DFT results

Within DFT-PBE, V2MoB6 (space group R-3m) is found to have a calculated density of 5.85 g/cm^3, a signed distance to the hull of all other phases (positive above) of 1 meV per atom, a cohesive energy E_c of 6.71 eV per atom and a Fermi-level density of states of 0.39 per eV per atom. Co3Fe2F15 (space group P-1) was studied in r2SCAN+U, where its calculated density equals 3.45 g/cm^3 and its signed distance to the hull of all other phases (positive above) equals 13 meV per atom. Within r2SCAN+rVV10, SrSiAs2 (space group I-42d) is found to have a calculated density of 4.40 g/cm^3 and a cohesive energy E_c of 3.98 eV per atom. Within r2SCAN+U+rVV10, α-NaMnO2 (space group C2/m) is found to have a calculated density of 4.29 g/cm^3 and a signed distance to the hull of all other phases (positive above) of -68 meV per atom. As measured, NaMnO2 (β, Pmmn) has a density of 4.2 g/cm³. Within DFT-PBE, CeCr2B6 (space group Immm) is found to have a calculated density of 6.15 g/cm^3, a signed distance to the hull of all other phases (positive above) of -35 meV per atom, a cohesive energy E_c of 6.19 eV per atom and a Fermi-level density of states of 0.37 per eV per atom. Within r2SCAN+rVV10, Rb2CeO3 (space group C2/m) is found to have a calculated density of 5.27 g/cm^3, a signed distance to the hull of all other phases (positive above) of -93 meV per atom and a cohesive energy E_c of 5.04 eV per atom. As measured, Rb2CeO3 (high-temperature, α-NaFeO2 type, R-3m) has a density of 4.94 g/cm³ (powder). Na2PtO2 (space group Immm) was studied in r2SCAN+rVV10, where its calculated density equals 7.03 g/cm^3, its signed distance to the hull of all other phases (positive above) equals 59 meV per atom and its cohesive energy E_c equals 4.01 eV per atom. CsMoF6 (space group C2/m) was studied in DFT-PBE, where its calculated density equals 3.47 g/cm^3, its signed distance to the hull of all other phases (positive above) equals -74 meV per atom and its cohesive energy E_c equals 4.45 eV per atom. Within optB86b-vdW, Pa (space group R-3m) is found to have a calculated density of 15.45 g/cm^3 and a Fermi-level density of states of 2.316 per eV per atom. When Pa (I4/mmm) is measured, the density is 15.4 g/cm³ (293 K, given as specific gravity). Within DFT (r2SCAN), CsLiMgI4 (space group I222) is found to have a calculated density of 3.49 g/cm^3 and a cohesive energy E_c of 2.73 eV per atom. Within DFT-PBE, Y2Co3 (space group Cmce) is found to have a calculated density of 6.69 g/cm^3, a signed distance to the hull of all other phases (positive above) of -6 meV per atom, a cohesive energy E_c of 4.89 eV per atom and a Fermi-level density of states of 0.83 per eV per atom. Y2O2(TeO3) (space group P-1) was studied in DFT-PBE, where its calculated density equals 5.34 g/cm^3 and its cohesive energy E_c equals 5.95 eV per atom.